formula; symmetry; system; method; remark; result
TiNbSi4; F222; -1.2% biaxial strain in the (010) plane; PBE; -; volume 14 Å³ per atom
Na₂SbNbO₆; P4/mmm, No. 123; -; PBE; -; formation energy -2.0 eV per atom
GeSc₂Te₄; R3m, No. 160; -; rev-vdW-DF2; -; density of states within about 0.2 eV of the Fermi level 0.228 states/eV per atom
L12 InPt₃; Pm3̄m, No. 221; -; r2SCAN+rVV10; doubtful: it includes the strain energy of another functional's geometry; formation energy -0.4 eV per atom
Ge₂CO₂; I4̄m2, No. 119; -0.5% isotropic strain within the (001) plane; r2SCAN+D3(BJ); -; "energy relative to the unstrained cell 0.687 meV/atom; mean in-plane stress, positive in tension -1.560 GPa"
Al₄AgNi₃; Cmmm, No. 65; +0.75% isotropic strain within the (001) plane; PBEsol; -; calculated band gap 0.0 eV
Ru2Ni; P63/mmc; -; PBEsol; -; volume 13 Å³ per atom
Sb₃Al₂N₂P₃; R3m, No. 160; at a pressure of 2.5 GPa; PBEsol; -; density of states within about 0.2 eV of the Fermi level 0.281 states/eV per atom